ωB97M-V/SMD//B3LYP-D4 gives the Ti–O bond-breaking reaction of the TiO$_2$ model cluster Ti(OH)$_3$-OTi(OH)$_3$ with HO$_2$⁻ (O–O bond retained) in water (3 extra explicit H2O, [etchant] = 1 M, incoming ligand coordinates to the metal first) (remark: this method missed its lab check; the metal has fewer neighbors than in many solids, so may react far more easily than its film; the metal may hold too few waters; ωB97M-V's barriers on metals are below measured ones; forms with a further bridge, which can be much lower, were left out) a Gibbs free energy barrier at 25 °C (largest rise from the reactants or any preceding minimum) of 46.2 kJ mol⁻¹ and a decadic logarithm of the Eyring–Polanyi rate per bond in s⁻¹ at 25 °C with etchant at 1 mol dm⁻³ of 4.7.
DLPNO-CCSD(T)/CBS//B3LYP-D4 plus ωB97M-V/SMD solvation predicts that HF-induced Si–C bond rupture in Si(OH)$_3$-CH$_2$SiH$_3$ (a molecular model of SiC or SiCO) in aqueous media (no further explicit waters, etchant at 1 mol/L, associative path) (remark: this method missed its lab check) has a Gibbs free energy barrier at 25 °C (largest rise from the reactants or any preceding minimum) of 166.0 kJ mol⁻¹ and a decadic logarithm of the Eyring–Polanyi rate per bond in s⁻¹ at 25 °C with etchant at 1 mol dm⁻³ of -16.3.
r2SCAN-D4/SMD//B3LYP-D4 gives the aqueous Ga(OH)$_2$(H$_2$O)-NHGa(OH)$_2$(H$_2$O) + HBr reaction (Ga–N cleavage, GaN cluster model) (microsolvated by 3 additional H2O, c(preassociated etchant) = 1 mol/L, entering ligand first adds to the metal center) (remark: this method missed its lab check; the metal has fewer neighbors than in many solids, so may react far more easily than its film; the metal may hold too few waters; ωB97M-V's barriers on metals are below measured ones; forms with a further bridge, which can be much lower, were left out) a Gibbs free energy barrier at 25 °C (largest rise from the reactants or any preceding minimum) of 57.2 kJ mol⁻¹ and a log10 k (Eyring, per bond, k in s⁻¹, 25 °C, 1 M preassociated etchant) of 2.8.
ωB97M-V/SMD//B3LYP-D4 predicts that the nucleophilic cleavage of the Si–Si bond by HO$_2$⁻(aq) (O–O intact) in the silicon model cluster SiH(SiH$_3$)$_2$-SiH$_3$ (extra explicit waters: 3, etchant: 1 M, mechanism: associative, path: alternative to the lowest found) (remark: this method missed its lab check) has a Gibbs free energy barrier at 25 °C (largest rise from the reactants or any preceding minimum) of 85.3 kJ mol⁻¹.
ωB97M-V/C-PCM//B3LYP-D4 predicts that the aqueous cleavage of the Si-Cl bond of SiH2(SiH3)-Cl (a cluster model of silicon after a halogen's etch) by water (helped by HF) (3 further explicit waters, etchant at 1 mol/L, associative path) (remark: this method missed its lab check; rough, as its top isn't a saddle) has a Gibbs free energy barrier at 25 °C (largest rise from the reactants or any preceding minimum) of 40.0 kJ mol⁻¹ and a decadic logarithm of the Eyring–Polanyi rate per bond in s⁻¹ at 25 °C with etchant at 1 mol dm⁻³ of 5.8.
PBE0-D3(BJ)/SMD//B3LYP-D4 predicts that the aqueous cleavage of the Si-Si bond of Si(OH)-Si at a corner of a ten-atom cage cut from silicon and capped with H, as on a (111) face (a cluster model of silicon) by water (direct mechanism in pure water, no adduct, 3 extra explicit H2O, alternative to the lowest-energy path found) (remark: this method missed its lab check) has a Gibbs free energy barrier at 25 °C (largest rise from the reactants or any preceding minimum) of 101.2 kJ mol⁻¹.
LC-ωPBE-D3(BJ)/SMD//B3LYP-D4 predicts that Si–Si bond scission by OH⁻ in water for the silicon model cluster Si(SiH$_3$)$_2$F–SiH$_3$ (3 extra explicit H2O, [etchant] = 1 M, associative pathway) (remark: this method missed its lab check; rough, as its top isn't a saddle) has a Gibbs free energy barrier at 25 °C (largest rise from the reactants or any preceding minimum) of 41.1 kJ mol⁻¹ and a decadic logarithm of the Eyring–Polanyi rate per bond in s⁻¹ at 25 °C with etchant at 1 mol dm⁻³ of 5.6.
PBE0-D3(BJ)/SMD//B3LYP-D4 predicts that the Ge–H bond-breaking reaction between HF and the Ge(GeH$_3$)$_3$–H cluster model of Ge in water (3 additional explicit water molecules, 1 M etchant, direct pathway without adduct formation) (remark: this method missed its lab check; ωB97M-V's barriers for Ge and SiGe are far above those from measured etch rates) has a Gibbs free energy barrier at 25 °C (largest rise from the reactants or any preceding minimum) of 144.3 kJ mol⁻¹ and a decadic logarithm of the Eyring–Polanyi rate per bond in s⁻¹ at 25 °C with etchant at 1 mol dm⁻³ of -12.5.
LC-ωPBE-D3(BJ)/SMD//B3LYP-D4 predicts that the aqueous oxidation of the Si-Si bond of SiH(GeH3)(SiH3)-SiH3 (a cluster model of SiGe) by HO2⁻ (multistep oxidation in 1 M etchant with 3 extra explicit solvent waters) (remark: this method missed its lab check) has a Gibbs free energy barrier at 25 °C (largest rise from the reactants or any preceding minimum) of 71.5 kJ mol⁻¹ and a decadic logarithm of the Eyring–Polanyi rate per bond in s⁻¹ at 25 °C with etchant at 1 mol dm⁻³ of 0.3.
LC-ωPBE-D3(BJ)/SMD//B3LYP-D4 predicts that the reaction Si(OH)$_2$F-SiH$_3$ + F⁻ (Si-Si cleavage, aqueous, Si cluster model) (3 extra explicit H2O, [etchant] = 1 M, associative pathway) (remark: this method missed its lab check) has a Gibbs free energy barrier at 25 °C (largest rise from the reactants or any preceding minimum) of 76.4 kJ mol⁻¹ and a decadic logarithm of the Eyring–Polanyi rate per bond in s⁻¹ at 25 °C with etchant at 1 mol dm⁻³ of -0.6.
PBE0-D3(BJ)/SMD//B3LYP-D4 predicts that Si-Cl cleavage by HF$_2$⁻(aq) in SiCl$_3$-Cl (3 extra explicit H2O, [etchant] = 1 M, associative pathway) (remark: this method missed its lab check) has a Gibbs free energy barrier at 25 °C (largest rise from the reactants or any preceding minimum) of 51.9 kJ mol⁻¹ and a decadic logarithm of the Eyring–Polanyi rate per bond in s⁻¹ at 25 °C with etchant at 1 mol dm⁻³ of 3.7.
DLPNO-CCSD(T)/CBS//B3LYP-D4 plus ωB97M-V/SMD solvation gives the aqueous cleavage of the Si-H bond of Si(SiH3)(NH2)(OH)-H (a cluster model of silicon with nitrogen) by F⁻ (extra explicit waters: 3, etchant: 1 M, mechanism: associative, path: alternative to the lowest found) (remark: this method missed its lab check) a Gibbs free energy barrier at 25 °C (largest rise from the reactants or any preceding minimum) of 94.6 kJ mol⁻¹.
ωB97M-V/C-PCM//B3LYP-D4 predicts that the aqueous cleavage of the Si-Cl bond of Si(OSiH3)(OH)2-Cl (a cluster model of SiO2 with leftover Cl) by water (in pure water, 3 extra waters treated explicitly, associative pathway other than the most favorable one found) (remark: this method missed its lab check) has a Gibbs free energy barrier at 25 °C (largest rise from the reactants or any preceding minimum) of 39.6 kJ mol⁻¹.
ωB97M-V/C-PCM//B3LYP-D4 gives the aqueous oxidation of the Si-H bond of Si(AsH2)(SiH3)(OH)-H (a cluster model of silicon with arsenic) by peracetic acid (3 further explicit waters, etchant at 1 mol/L, one-step oxidation) (remark: this method missed its lab check) a Gibbs free energy barrier at 25 °C (largest rise from the reactants or any preceding minimum) of 126.8 kJ mol⁻¹ and a decadic logarithm of the Eyring–Polanyi rate per bond in s⁻¹ at 25 °C with etchant at 1 mol dm⁻³ of -9.4.
LC-ωPBE-D3(BJ)/SMD//B3LYP-D4 gives the aqueous cleavage of the Si-N bond of Si(OH)-NH at a corner of the cage Si4(NH)6, whose other corners bear H (a cluster model of silicon nitride) by HF with H3O⁺ (3 further explicit waters, etchant at 1 mol/L, its parts already together, an alternative to the lowest path found, associative path) (remark: this method missed its lab check; ωB97M-V's Si-N barriers are far below those from measured etch rates) a Gibbs free energy barrier at 25 °C (largest rise from the reactants or any preceding minimum) of 17.0 kJ mol⁻¹.
r2SCAN-D4/SMD//B3LYP-D4 gives Si–C bond cleavage by aqueous HF$_2$⁻ in the low-k organosilicate cluster model Si(OSiH$_3$)(OH)$_2$-CH$_3$ (extra explicit waters: 3, etchant: 1 M, mechanism: associative, path: alternative to the lowest found) (remark: this method missed its lab check) a Gibbs free energy barrier at 25 °C (largest rise from the reactants or any preceding minimum) of 143.6 kJ mol⁻¹.
ωB97M-V/SMD//B3LYP-D4 predicts that scission of the Si–N bond in a corner Si(OH)-NH moiety of the Si$_4$(NH)$_6$ cage, a molecular model of silicon nitride with H substituents at the remaining corners, by H$_3$PO$_4$ in an aqueous medium (3 added explicit waters, c(etchant) = 1 mol/L, direct no-adduct path instead of the lowest path located) (remark: this method missed its lab check; ωB97M-V's Si-N barriers are far below those from measured etch rates) has a Gibbs free energy barrier at 25 °C (largest rise from the reactants or any preceding minimum) of 20.9 kJ mol⁻¹.
ωB97M-V/C-PCM//B3LYP-D4 predicts that HF-mediated Si–N bond cleavage in the Si(NH$_2$)$_2$F-NHSiH$_3$ cluster model of SiN_x in water (3 extra explicit H2O, [etchant] = 1 M, associative pathway) (remark: this method missed its lab check; probably overstates the barrier, as another protonated group would leave first; another path, with a much lower barrier, may be taken instead; ωB97M-V's Si-N barriers are far below those from measured etch rates) has a Gibbs free energy barrier at 25 °C (largest rise from the reactants or any preceding minimum) of 56.8 kJ mol⁻¹ and a decadic logarithm of the Eyring–Polanyi rate per bond in s⁻¹ at 25 °C with etchant at 1 mol dm⁻³ of 2.8.
PBE0-D3(BJ)/SMD//B3LYP-D4 gives the aqueous cleavage of the Ge-Ge bond of GeH2F-GeH3 (a cluster model of germanium) by HF (3 further explicit waters, etchant at 1 mol/L, associative path) (remark: this method missed its lab check; ωB97M-V's barriers for Ge and SiGe are far above those from measured etch rates) a Gibbs free energy barrier at 25 °C (largest rise from the reactants or any preceding minimum) of 139.2 kJ mol⁻¹ and a decadic logarithm of the Eyring–Polanyi rate per bond in s⁻¹ at 25 °C with etchant at 1 mol dm⁻³ of -11.6.
ωB97M-V/SMD//B3LYP-D4 gives the oxidative attack of Br$_2$ on the In–P bond of the InCl$_2$(H$_2$O)–PH$_2$ cluster model of InP in water (multistep oxidation in 1 M etchant with 3 extra explicit solvent waters) (remark: this method missed its lab check; rough, as its top isn't a saddle; the metal has fewer neighbors than in many solids, so may react far more easily than its film; the metal may hold too few waters; ωB97M-V's barriers on metals are below measured ones) a Gibbs free energy barrier at 25 °C (largest rise from the reactants or any preceding minimum) of 23.5 kJ mol⁻¹ and a decadic logarithm of the Eyring–Polanyi rate per bond in s⁻¹ at 25 °C with etchant at 1 mol dm⁻³ of 8.7.
DLPNO-CCSD(T)/CBS//B3LYP-D4 plus ωB97M-V/SMD solvation gives H$_3$O⁺-mediated Ge–O bond hydrolysis in GeH$_2$(SiH$_3$)–OH (SiGe cluster model) in aqueous solution (3 extra explicit H2O, [etchant] = 1 M, associative pathway) (remark: this method missed its lab check) a Gibbs free energy barrier at 25 °C (largest rise from the reactants or any preceding minimum) of 38.1 kJ mol⁻¹ and a decadic logarithm of the Eyring–Polanyi rate per bond in s⁻¹ at 25 °C with etchant at 1 mol dm⁻³ of 6.1.
ωB97M-V/C-PCM//B3LYP-D4 predicts that the aqueous cleavage of the Si-O bond of SiF3-OSi(OH)2F (a cluster model of SiO2) by F⁻ (3 further explicit waters, etchant at 1 mol/L, associative path) (remark: this method missed its lab check) has a Gibbs free energy barrier at 25 °C (largest rise from the reactants or any preceding minimum) of 50.9 kJ mol⁻¹ and a decadic logarithm of the Eyring–Polanyi rate per bond in s⁻¹ at 25 °C with etchant at 1 mol dm⁻³ of 3.9.
ωB97M-V/SMD//B3LYP-D4 gives nucleophilic cleavage of the Si–O bond of Si(OH)$_3$–OZr(OH)$_3$, a molecular model of zirconium silicate, by the F⁻ ion in water (extra explicit waters: 3, etchant: 1 M, mechanism: associative, path: alternative to the lowest found) (remark: this method missed its lab check; the metal has fewer neighbors than in many solids, so may react far more easily than its film; the metal may hold too few waters; forms with a further bridge, which can be much lower, were left out) a Gibbs free energy barrier at 25 °C (largest rise from the reactants or any preceding minimum) of 69.2 kJ mol⁻¹.
ωB97M-V/C-PCM//B3LYP-D4 gives the oxidative attack of H$_2$O$_2$ on the Si–Sn bond of the Si(OH)$_3$–SnH$_3$ cluster model of SiGeSn in water (with 3 more explicit water molecules and 1 mol dm⁻³ etchant, oxidation in more than one step, not the most favourable route found) (remark: this method missed its lab check; probably too high, as this functional overestimates saddles with a long O-O bond) a Gibbs free energy barrier at 25 °C (largest rise from the reactants or any preceding minimum) of 99.1 kJ mol⁻¹.
LC-ωPBE-D3(BJ)/SMD//B3LYP-D4 gives the aqueous oxidation of the Si-Si bond of SiH3-SiH3 (a cluster model of silicon) by peracetic acid with HF (3 extra explicit H2O, preassociated etchant at 1 mol/L, concerted oxidation) (remark: this method missed its lab check) a Gibbs free energy barrier at 25 °C (largest rise from the reactants or any preceding minimum) of 135.1 kJ mol⁻¹ and a log10 k (Eyring, per bond, k in s⁻¹, 25 °C, 1 M preassociated etchant) of -10.9.
PBE0-D3(BJ)/SMD//B3LYP-D4 predicts that the aqueous cleavage of the Si-N bond of Si(OH)2-NH in the ring Si(OH)2NH(SiH2NH)3 (a cluster model of silicon nitride) by OH⁻ (3 further explicit waters, etchant at 1 mol/L, associative path) (remark: this method missed its lab check; ωB97M-V's Si-N barriers are far below those from measured etch rates) has a Gibbs free energy barrier at 25 °C (largest rise from the reactants or any preceding minimum) of 72.8 kJ mol⁻¹ and a decadic logarithm of the Eyring–Polanyi rate per bond in s⁻¹ at 25 °C with etchant at 1 mol dm⁻³ of 0.0.
ωB97M-V/SMD//B3LYP-D4 predicts that the SiH$_2$(OSiH$_3$)–OSiH$_3$ + HF$_2$⁻ reaction in water (Si–O cleavage, cluster model of HSQ) (3 extra explicit H2O, [etchant] = 1 M, associative pathway) (remark: this method missed its lab check) has a Gibbs free energy barrier at 25 °C (largest rise from the reactants or any preceding minimum) of 43.9 kJ mol⁻¹, a decadic logarithm of the Eyring–Polanyi rate per bond in s⁻¹ at 25 °C with etchant at 1 mol dm⁻³ of 5.1 and an Eyring log(k$_2$/M⁻¹ s⁻¹) per bond at 25 °C and infinite dilution of 5.1.
PBE0-D3(BJ)/SMD//B3LYP-D4 gives the aqueous cleavage of the Si-O bond of Si(OH)3-OAs(OH)2 (a cluster model of arsenic-doped oxide) by acid hydrolysis with H3O⁺ (3 extra explicit H2O, [etchant] = 1 M, associative pathway) (remark: this method missed its lab check; probably too high, as the hydronium must stay beside the bond) a Gibbs free energy barrier at 25 °C (largest rise from the reactants or any preceding minimum) of 75.5 kJ mol⁻¹ and a decadic logarithm of the Eyring–Polanyi rate per bond in s⁻¹ at 25 °C with etchant at 1 mol dm⁻³ of -0.4.
PBE0-D3(BJ)/SMD//B3LYP-D4 predicts that the aqueous cleavage of the Ge-Si bond of GeH-Si at a corner of a ten-atom cage cut from silicon and capped with H, as on a (111) face, with Si elsewhere (a cluster model of SiGe) by F⁻ (3 added explicit waters, c(etchant) = 1 mol/L, direct no-adduct path instead of the lowest path located) (remark: this method missed its lab check; rough, as a constrained structure stands in for a saddle; ωB97M-V's barriers for Ge and SiGe are far above those from measured etch rates) has a Gibbs free energy barrier at 25 °C (largest rise from the reactants or any preceding minimum) of 177.6 kJ mol⁻¹.
ωB97M-V/SMD//B3LYP-D4 gives the aqueous cleavage of the Si-P bond of SiH2(OH)-PH2 (a cluster model of phosphorus-doped silicon) by HF (extra explicit waters: 3, etchant: 1 M, mechanism: associative, path: alternative to the lowest found) (remark: this method missed its lab check) a Gibbs free energy barrier at 25 °C (largest rise from the reactants or any preceding minimum) of 59.8 kJ mol⁻¹.
LC-ωPBE-D3(BJ)/SMD//B3LYP-D4 gives the aqueous cleavage of the Zn-O bond of Zn(OH)(H2O)2-OGa(OH)2(H2O) (a cluster model of an oxide of In, Ga, Zn or Sn, such as IGZO or ITO) by H2O2 (keeping its O-O bond) (3 extra explicit H2O, [etchant] = 1 M, incoming ligand coordinates to the metal first) (remark: this method missed its lab check; the metal has fewer neighbors than in many solids, so may react far more easily than its film; the metal may hold too few waters; ωB97M-V's barriers on metals are below measured ones; forms with a further bridge, which can be much lower, were left out) a Gibbs free energy barrier at 25 °C (largest rise from the reactants or any preceding minimum) of 17.4 kJ mol⁻¹ and a decadic logarithm of the Eyring–Polanyi rate per bond in s⁻¹ at 25 °C with etchant at 1 mol dm⁻³ of 9.8.
r2SCAN-D4/SMD//B3LYP-D4 gives Si nitride Si-N bond cleavage by HF + H$_3$O⁺ (Si(NH$_2$)$_2$F-NH$_2$ cluster, water as solvent) (with 3 extra water molecules treated explicitly, 1 mol L⁻¹ preassembled etchant, via an associative pathway) (remark: this method missed its lab check; a lower path may exist; ωB97M-V's Si-N barriers are far below those from measured etch rates) a Gibbs free energy barrier at 25 °C (largest rise from the reactants or any preceding minimum) of 52.6 kJ mol⁻¹ and a log10 k (Eyring, per bond, k in s⁻¹, 25 °C, 1 M preassociated etchant) of 3.6.